Computed values

## ScAu2Zn2Ga (10-10) surface [P-3m1], t_film = 11.6 Å
HISS results
DOS near EF (about ±0.2 eV): 0.279 states/eV per atom

## Ta3Ru4Al [P4/mmm], (110) surface, 6.5 Å film
r²SCAN+SOC results
remark: doubtful: it includes the strain energy of another functional's geometry
surface energy per unit area: 2.51 J/m²

## HfPdCu, (110) film, about 7 Å thick, with Co for the outermost Cu
DFT-PBEsol results
total magnetic moment per atom: 0.20 μB/atom

## NbIr (001) surface [Pmma], t_film = 9.6 Å
hybrid DFT (HSE06) results
calculated Eg: 0.00 eV
experiment: bulk NbIr (phase not stated): band gap = 0 eV (a metal, no gap)

## Y5SiSe4 [I4/m]
DFT-PBEsol results
DOS near EF (about ±0.4 eV): 0.404 states/eV per atom

## HfTi3Ga2 [Pmc21]
DFT (r2SCAN) results
formation energy: -0.39 eV atom⁻¹

## Co3Pd (111) surface [Pm-3m], t_film = 4.1 Å
PBEsol+SOC results
DOS near EF (about ±0.2 eV): 1.229 states/eV per atom
maximum site-projected spin moment: 1.848 Bohr magnetons
largest absolute orbital contribution to an atom's magnetic moment: 0.091 Bohr magnetons

## MgHgZnTe3 (010) surface [Cm], t_film = 6.7 Å
DFT-PBEsol results
ionization energy: 5.26 eV

## Sr3Au2Sn (101) surface [P4/mmm], t_film = 14.4 Å
hybrid DFT (HSE06) results
remark: doubtful
DOS near EF (about ±0.2 eV): 0.521 states/eV per atom

## ZrWCoSi2 (100) surface [I-4m2], t_film = 7.5 Å
BEEF-vdW results
DOS near EF (about ±0.2 eV): 0.763 states/eV per atom
spin polarization P close to the Fermi level: -2.04 %
maximum site-projected spin moment: 0.281 Bohr magnetons

## Sr2GeS4 [P21/m], Lu substituting for Sr (site 2 of 2), 1 in 8
DFT (LDA) results
remark: doubtful: it includes the strain energy of another functional's geometry
substitution energy E_sub: 1.58 eV

## wurtzite CdTe, Ge substituting for Te, 1 out of 18
SOGGA results
remark: doubtful: it includes the strain energy of another functional's geometry
substitution energy E_sub: 2.81 eV

## Bi3GaO6 [P21/c]
DFT-PBEsol results
a: 5.512 angstrom
lattice constant b: 6.165 angstrom
lattice constant c: 9.726 angstrom

## Au3Ag5 [I-4m2]
HISS results
DOS near EF (about ±0.2 eV): 0.196 states/eV per atom

## BaOsFeO6 (11-20) surface [P312], t_film = 10.2 Å
DFT-PBEsol results
remark: doubtful
maximum site-projected spin moment: 2.616 Bohr magnetons

## CuCo2As2O8 (001) surface [P-1], t_film = 6.2 Å
hybrid DFT (HSE06) results
surface energy per unit area: 0.30 J/m²

## Ba2GaAsP (100) surface [Pmmn], t_film = 8.6 Å
r²SCAN+SOC results
ionization energy: 3.86 eV

## Ni6Zn2Ge [P-62m], neutral Ge-on-Ni antisite defect (12-fold site), supercell of 27 atoms
SOGGA results
DOS near EF (about ±0.4 eV): 0.796 states/eV per atom

## Li2TeI6 [R-3]
MGGAC results
remark: doubtful
CBM effective mass: 2.43 m_0

## Mg2Y3Sc [P4/mmm], (101) surface, 13.9 Å film
r²SCAN+SOC results
remark: doubtful: it includes the strain energy of another functional's geometry
surface energy per unit area: 1.06 J/m²

## hexagonal TaB2, Nb substituting for Ta, 1 out of 8
DFT-PBEsol results
DOS near EF (about ±0.4 eV): 0.310 states/eV per atom

## Sr2HfZrO6 [P4/m]
DFT (r2SCAN) results
bulk modulus: 164 GPa

## SrAuP [Immm]
DFT-PBEsol results
mean atomic volume: 22.5 Å3/atom

## Ti5VGa6 [Immm]
DFT-PBEsol results
DOS near EF (about ±0.4 eV): 0.687 states/eV per atom
G_VRH: 79.20 GPa
Young's modulus (Voigt–Reuss–Hill average): 198.6 GPa
ν (Hill average): 0.254
polycrystalline longitudinal elastic wave velocity vl: 6.022 km/s
polycrystalline shear wave velocity: 3.459 km/s